{"compound": "Hf₃TiCN₃", "space_group": "Pmmm, no. 47", "method": "HSE06 hybrid DFT", "bulk modulus [GPa]": 275}
{"compound": "indium aluminum nitride (In₂AlN₃)", "space_group": "P-3m1, no. 164", "system": "at p = 3 GPa", "method": "r2SCAN meta-GGA", "computed smallest direct gap [eV]": 1.787}